Calculated properties

Within PBEsol on HSE06 geometries, the C_{O}–V_{O} center in cubic indium(III) oxide (charge +1, spin 1/2, about C1 symmetry, nucleus: In with 5 O at 2.12 to 2.23 Å and 1 C at 2.45 Å, 2.45 Å from the atom with the most spin) (remark: this charge is never the stable one) is found to have an e²Qq/h of ¹¹⁵In of 85.0 MHz and a N↑ − N↓ in the atom's Voronoi cell of 0.053 electrons.